{"formula": "wurtzite GaN", "sg": "P63mc", "case": "Fe on Ga's site next to Li on Ga's site, charge -1, spin 3, about Cs symmetry, nucleus: N with 1 Fe at 1.88 Å, 2 Ga at 1.90 Å and 1 Li at 2.00 Å, 1.88 Å from the atom with the most spin", "xc": "r²SCAN on HSE06 geometries", "remark": "a state with opposed spins is lower; not HSE06's ground state", "¹⁴N quadrupole coupling constant e²qQ/h [MHz]": -1.39, "Voronoi atomic spin population ρ [electrons]": 0.297}
{"formula": "clean GaAs(110) surface with an adsorbed Fe_6 cluster", "case": "unreacted with the surface", "xc": "rev-vdW-DF2", "remark": "the same calculation in r2SCAN+rVV10 missed its lab check; a larger cell may hold a lower, longer shape; rests on an intact structure that is metastable against reacting with the surface; the flat form may be barely stable, or a saddle; its magnetic state differs between methods; the flat form isn't level", "energy of the non-flat (heaped or upright) geometry referenced to the flat-lying geometry [eV]": -1.54}
{"formula": "ScAl", "sg": "Pm3̄m, #221", "case": "Ga diffusion by exchange with a vacancy, on Al's site, paired with a vacancy of Al", "xc": "r2SCAN", "remark": "not checked against measurements; the whole cell distorts, so it may depend on the cell's size; an upper bound; activation energies built on it missed their lab check", "migration energy for three-dimensional diffusion [eV]": 2.77, "peak energy of the highest impurity–vacancy exchange step, measured from the most strongly bound impurity–vacancy pair [eV]": 2.40}
{"formula": "Al₂O₃ (amorphous) contacted on both sides by TiN(001)", "case": "N atom (bonded to 6 Ti at 2.10 to 2.12 Å; 3.0 Å from the defect's centre; 2.1 Å into the electrode from the electrode's other outer plane) at O on N's site (4.2 Å into the electrode from the electrode's outer plane) in a stack", "xc": "LAK ΔSCF on r²SCAN geometries", "remark": "atoms' shifts narrowly missed their lab check; one small model of the interface; the stack has a lower, rebuilt form", "N 1s XPS peak position in binding energy (EF = 0, calibrated to one measured peak) [eV]": 397.28, "N 1s binding energy shift with respect to the average peak position within the electrode without the defect [eV]": 0.22}
{"formula": "4-layer stack of BN in Ab Bc Ca Ac stacking", "case": "sites lettered from the bottom, anions in capitals", "xc": "rev-vdW-DF2", "remark": "not checked against measurements; this method probably binds layers somewhat too strongly", "interlayer binding energy per van der Waals gap [meV/Å²]": 21.07}
{"formula": "reaction Ti(CH2)(CH3)Cp2* → Ti(CH3)Cp2* + CH2* on Si-terminated C49-TiSi2(021) (axes a < c < b)", "xc": "harmonic transition-state theory on rev-vdW-DF2", "remark": "this method missed its lab check on barriers", "log10(kf/s⁻¹) at 200 °C": 3.9, "log10(kf/s⁻¹) at 300 °C": 5.4, "log10(kf/s⁻¹) at 400 °C": 6.4, "log10 of the backward rate constant in site⁻¹ s⁻¹ at 300 °C and unit coverages": 7.3}
{"formula": "an extra Ni atom in amorphous Nb2O5", "case": "charge +2, mean over cells", "xc": "r2SCAN", "remark": "not checked against measurements; a learned potential made the glass", "migration barrier over 10 Å from the lowest-energy site [eV]": 1.24}
{"formula": "a-GaZnO (Ga:Zn = 1:5)", "case": "O atom (of a hydroxyl; neighbours Ga at 1.90 Å (which has 4 O), Zn at 2.08 Å (4 O), Zn at 2.26 Å (5 O); H at 1.012 Å; 1.01 Å from the defect) at interstitial H (charge +1; as a hydroxyl; nearest metals Ga at 2.4 Å, Zn at 2.4 Å, Zn at 2.5 Å, Ga at 2.6 Å and Zn at 2.7 Å)", "xc": "r²SCAN with a full core hole", "remark": "such values missed their lab check; a learned potential made the glass", "O K-edge XANES onset shift (same atom, with defect minus without) [eV]": 1.85, "shift of the intensity-weighted mean energy of the O K-edge absorption vs. the same atom with the defect absent [eV]": 1.04}
{"formula": "HfZrO4", "sg": "Cmmm", "case": "Rh on Zr's site", "xc": "DD-RSH-CAM", "remark": "less sure for a partly filled d or f shell; an unsure finite-size correction", "trap level Et − Ev (−3/−5) [eV]": 6.20, "trap depth Ec − Et (−3/−5) [eV]": 0.33}
{"formula": "freestanding (011)-oriented HfO₂ thin film 8 cation layers thick, cut from the ferroelectric orthorhombic Pca2_1 phase", "case": "polar axis c, with 1 × (3 O replaced by 2 N) on each face per 37 Å² cell", "xc": "one-shot HSE06 on r²SCAN+rVV10 orbitals and geometries", "remark": "not checked against measurements; the bare film is only metastable", "ionisation potential shift relative to the clean slab (measured from the bulk valence band maximum, averaged over the two faces) [eV]": 0.49}
{"formula": "amorphous SiO₂ surface with 4.1 fluorine atoms per square nanometer", "case": "etch step (*O)2SiF2 + H(g) → (*O)SiF2• + *OH (H• breaking the Si-O back bond, from the O side), at a site with one Si that starts bonded to F at 1.56, F at 1.58, O at 1.60 and O at 1.61 Å, whose 1.61 Å bond breaks, 1.45 nm² cell", "xc": "r²SCAN+rVV10", "remark": "one patch of a glass that a learned potential made; one site of one small amorphous model; other bonds change too; the surface is metastable, as it has a lower form", "zero-point vibrational energy (ZPVE) contribution to the reaction energy from isolated reactants to product [eV]": 0.26}
{"formula": "Cu₃Al", "sg": "Pmmn, #59", "case": "free-standing (010) nanofilm (thickness 1.16 nm), with the a axis shorter than b, 9 atomic layers, both faces Al/Cu-terminated", "xc": "PBEsol on rescaled r²SCAN geometries", "remark": "not checked against measurements", "formation energy per atom relative to the bulk compound at 0 K (chemical potential of excess atoms taken from aluminum metal) [eV/atom]": 0.196, "surface energy per nominal area at 0 K (excess atoms referenced to Al metal) [J/m²]": 1.52}
{"formula": "reactant complex of the gas-phase ligand exchange MoCp2Cl2 + AlCl3 → MoCpCl3 + AlCpCl2", "case": "singlet", "xc": "ωB97X-D3(BJ)", "remark": "spin-contaminated", "entropy change from the isolated reactants at 298 K and 1 bar [J/(mol K)]": -188.8, "length of the additional Cl-Al bond between the two reactants [angstrom]": 2.25, "bond order (Mayer) of the additional Cl···Al bonding interaction between the reactants": 0.73, "Hirshfeld charge of the first reactant fragment [e]": 0.39}
{"formula": "SnSiSSe in SnS-type monolayer form, Si and S up, Sn and Se down", "case": "second-lowest form kept from a search in a 2×2 cell, on the polar form's lattice, space group P1", "xc": "r²SCAN+rVV10", "remark": "not checked against measurements; the gap closes away from the polar form, so it's sensitive to the k-mesh; only roughly relaxed, and may have returned to the polar or another known form", "E_tot w.r.t. the polar form [meV per 4-atom cell]": -89.00}
{"formula": "SiH3SiH2 adsorbed on Si-terminated tetragonal WSi2(112) precovered with 14.5 F per nm²", "case": "1.24 nm² cell", "xc": "rev-vdW-DF2", "remark": "the surface itself rearranges; the layer rearranges into a higher form than its reference, and a lower one may exist; the layer has a lower arrangement that the search missed; may include a further rebuilding of the surface", "Bader charge on the adsorbate (net) [e]": 0.33, "ΔWF on adsorption [eV]": -0.32, "highest harmonic vibrational frequency of the adsorbate [cm-1]": 2201}
{"formula": "Ta4N3", "sg": "I4/mmm", "case": "H migration by the interstitial mechanism, no tunneling, direction unspecified", "xc": "r²SCAN + harmonic transition-state theory", "remark": "not checked against measurements", "deuterium-to-hydrogen diffusivity ratio at 100 °C": 1.68, "deuterium-to-hydrogen diffusivity ratio at 400 °C": 1.03, "deuterium-to-hydrogen diffusivity ratio at 800 °C": 0.84}
{"formula": "indium monophosphide", "case": "Fe-on-In substitution, charge -1, spin 2, about D2d symmetry, nucleus: In with 4 P at 2.54 to 2.57 Å, 4.12 Å from the atom with the most spin, mean of 4 alike", "xc": "HSE06", "Voronoi atomic spin population ρ [electrons]": 0.013, "local s-channel spin population (PAW-sphere projection) [electrons]": 0.004, "p contribution to the site's PAW-sphere spin magnetisation [electrons]": 0.008, "Nd↑ − Nd↓ in the atom's PAW sphere [electrons]": 0.002}
{"formula": "amorphous InGaZnO₄ surface carrying 6.9 × 10¹⁴ OH/cm²", "case": "band of the O-H stretch of hydrogen-bonded OH bonded to two Zn (one mode per cell) at the reacting site after the step O-H* + WF6 → O-WF5* + HF, 1.2 nm² cell", "xc": "rev-vdW-DF2", "remark": "such values missed their lab check in r2SCAN+rVV10; one small patch, and a learned potential made the glass; the product may have lower forms", "harmonic vibrational frequency [cm-1]": 3553}
{"formula": "a-InGaO (In:Ga = 1:1)", "case": "O atom (bonded to 2 In and 1 Ga; 3.51 Å from the defect) at interstitial H (charge -1; as H on metal; nearest metals In at 1.8 Å, In at 2.2 Å, In at 2.5 Å, Ga at 3.0 Å and Ga at 3.2 Å)", "xc": "HSE06 on r²SCAN geometries", "remark": "such values missed their lab check; a learned potential made the glass; usually not the lowest form at this charge", "¹⁷O quadrupole coupling C_Q (eQV_zz/h) [MHz]": 4.79}
{"formula": "CH₂CHCHCH₂ adsorbed on the Ir(100) surface", "xc": "detailed balance with unit sticking on rev-vdW-DF2", "remark": "this method missed its lab check on binding energies", "common logarithm of the desorption rate coefficient k_des in s⁻¹ at 200 °C": -13.5, "common logarithm of the desorption rate coefficient k_des in s⁻¹ at 300 °C": -8.0, "common logarithm of the desorption rate coefficient k_des in s⁻¹ at 400 °C": -4.1}
{"formula": "gallium(III) antimonide", "sg": "F4̄3m, #216", "case": "in compression along [100], other stresses relaxed", "xc": "HSE06 on r²SCAN geometries", "remark": "not checked against measurements", "ideal compressive strength (estimated at the r2SCAN peak strain) [GPa]": 6.39}
{"formula": "CH₃C(CH₂)OH(ads) on NiAl(100) with Al termination", "xc": "detailed balance with unit sticking on RPBE//rev-vdW-DF2", "remark": "the same calculation in rev-vdW-DF2 missed its lab check on binding energies", "common logarithm of the desorption rate coefficient k_des in s⁻¹ at 200 °C": 4.4, "common logarithm of the desorption rate coefficient k_des in s⁻¹ at 300 °C": 6.8, "common logarithm of the desorption rate coefficient k_des in s⁻¹ at 400 °C": 8.4}
{"formula": "ordered Mg₀.₅Zn₀.₅Se", "sg": "P4̄m2, #115", "case": "Re-on-Zn substitution, an ordered alloy, with chemical potentials relative to the elements of 0 eV for Re and 0 eV for Zn", "xc": "r²SCAN+rVV10 with HSE06 band edges + a polaron self-interaction correction", "remark": "not checked against measurements", "energy of formation for net charge 0 with the electron chemical potential at the VBM [eV]": 5.25}
{"formula": "θ-aluminum(III) oxide", "case": "Mg-on-Al substitution, charge +1, spin 1, on the Al site with 6 O at a mean 1.93 Å, about Cs symmetry, nucleus: Al with 4 O at 1.73 to 1.83 Å, 1.83 Å from the atom with the most spin, mean of 2 alike", "xc": "PBEsol on HSE06 geometries", "²⁷Al CQ [MHz]": 8.14, "Voronoi atomic spin population ρ [electrons]": -0.002}
{"formula": "reaction Ru(cymene)(chd)* → Ru(cymene)* + chd* on Ru(0001) precovered with 3.8 NH per nm²", "case": "1.59 nm² cell, chd: 1,3-cyclohexadiene, cymene: p-cymene", "xc": "harmonic transition-state theory on RPBE//rev-vdW-DF2", "remark": "the path may rise further; only an estimate, as no saddle converged; may be too fast, as any rise to the separated fragments isn't counted; the reactant is unbound in this method, so this means little", "log10(kf/s⁻¹) at 200 °C": -9.2, "log10(kf/s⁻¹) at 300 °C": -5.4, "log10(kf/s⁻¹) at 400 °C": -2.7}
{"formula": "a-InZnO (In:Zn = 1:2)", "case": "O atom (bonded to 1 In and 3 Zn at 1.91 to 2.35 Å), defect-free, quenched sample 4", "xc": "r²SCAN with semicore states", "remark": "such values missed their lab check; a learned potential made the glass", "¹⁷O quadrupole coupling C_Q (eQV_zz/h) [MHz]": 4.85}
{"formula": "amorphous phase of In-Ga-Zn-O with 5:1:3 cation stoichiometry", "case": "O atom (bonded to 1 In, 1 Ga and 1 Zn; 2.74 Å from the defect) at an O vacancy holding one H (charge -1; as H on metal; the missing O was bonded to 1 In, 1 Ga and 1 Zn; nearest metals Zn at 1.5 Å, In at 2.1 Å, Ga at 2.5 Å, Zn at 3.3 Å and Zn at 3.4 Å)", "xc": "r2SCAN", "remark": "not checked against measurements; a learned potential made the glass; it may ionize in a larger cell; metals trap two of the electrons, and in HSE06 such forms are almost never as stable as charge +1; without the cell's charged background, about 0.2 eV higher per unit of positive charge; with the core hole its sign may differ", "initial-state O 1s binding energy relative to the average for oxygen in the defect-free film [eV]": -0.34, "initial-state ΔBE(O 1s) vs. the same atom without the defect [eV]": -0.10}
{"formula": "B diffusing outward at the W(100) surface", "case": "1.2 B atoms/nm², from its most stable site up to 2.15 Å deep to that on the surface", "xc": "RPBE + harmonic transition-state theory on rescaled rev-vdW-DF2 geometries and vibrations", "remark": "not checked against measurements; a host atom moved far off its site; the saddle leads to a state with a displaced host atom", "log10 k (k in s⁻¹) at 200 °C": 5.7, "log10 k (k in s⁻¹) at 300 °C": 7.1, "log10 k (k in s⁻¹) at 400 °C": 8.0}
{"formula": "amorphous In-Zn oxide (In:Zn = 1:5)", "case": "Zn atom (bonded to 4 O; 2.49 Å from the defect) at an O vacancy (charge 0; the missing O was bonded to 2 In and 2 Zn; nearest metals In at 1.5 Å, Zn at 2.0 Å, In at 2.5 Å, Zn at 2.5 Å and Zn at 3.3 Å)", "xc": "r2SCAN", "remark": "such values missed their lab check; a learned potential made the glass; includes a lasting rearrangement of the glass", "QCC C_Q for Zn-67 [MHz]": 34.4, "ηQ": 0.27}
{"formula": "rupture of the Si–N linkage of Si(NH₂)(OH)₂-NHSiH₃, a molecular model of silicon nitride, by HF together with H₃PO₄ in aqueous medium", "case": "3 further explicit waters, etchant at 1 mol/L, its parts already together, associative path", "xc": "ωB97M-V/SMD//B3LYP-D4", "remark": "this method missed its lab check", "ΔGRC relative to isolated reactants (T = 25 °C) [kJ mol⁻¹]": -9.1, "Gibbs free energy of the first transition state (Si-O bond formation) relative to the separated reactants at 25 °C [kJ mol⁻¹]": 10.8, "Gibbs free energy of the first intermediate (adduct) relative to the separated reactants at 25 °C [kJ mol⁻¹]": -16.0, "ΔG‡(TS2, H transfer) measured from the separated reactants at 25 °C [kJ mol⁻¹]": -0.4, "ΔG(separated reactants → adduct Int2) at 25 °C [kJ mol⁻¹]": -39.5, "G(TS3) − ΣG(isolated reactants) for Si–F bond making with H transfer at 25 °C [kJ mol⁻¹]": -7.0}
{"formula": "the reaction Mo(N(CH3)2)4(g) + 2 SiH4(g) → MoSi2(s) + 4 HN(CH3)2(g) + 2 H2(g)", "xc": "rev-vdW-DF2", "remark": "this method missed its lab check, putting depositions too far uphill", "ΔEel for the reaction [eV]": -3.45, "reaction free energy at 200 °C with each gas at 1 bar [eV]": -5.05, "reaction free energy at 300 °C with each gas at 1 bar [eV]": -5.43, "reaction free energy at 400 °C with each gas at 1 bar [eV]": -5.82}
{"formula": "α-Ga2O3 (R-3c) with Ce on 1.56% of the Ga sites (6.5×10²⁰ cm⁻³)", "case": "periodic array of neutral dopants, at the undoped r2SCAN lattice, no spin-orbit coupling", "xc": "LAK on r²SCAN geometries", "remark": "not checked against measurements; dopant states pin the Fermi level, so the carrier count is an estimate", "zone-folding-corrected conduction-band group velocity relative to the undoped band's, at the Fermi level that one electron per dopant would give": 0.98, "spectral weight of the unfolded conduction band at the level corresponding to one electron per dopant [%]": 96, "contribution of cerium orbitals to the conduction band at the hypothetical Fermi surface for one electron per dopant [%]": 0.8, "percentage contribution of the replaced atom to the undoped conduction band, at the level it would fill to if each dopant gave one electron [%]": 0.9}